Computed values

We ran PBEsol on HSE06 geometries on the (Cu_i + C_O) complex in low quartz (silicon dioxide) (charge +1, spin 1, about C1 symmetry, nucleus: Cu with 1 C at 1.90 Å and 3 O at 2.05 to 2.11 Å, part of the defect, 1.9 Å from the atom with the most spin) (remark: transition-metal guests' couplings missed their lab check; the ground state is unsure; much of the isotropic part may be the PAW potential's error; the orbital term is left out, and may be large) and found that its isotropic ⁶³Cu HFCC is 336 MHz.